Simulation summary

Sn3CuCo in #186 / MS-PBEl (remark: doubtful: it includes the strain energy of another functional's geometry) / energy relative to the composition-weighted average of Cu2Sn3 and Co2Sn3 in their P63/mmc forms: -27.26 meV per atom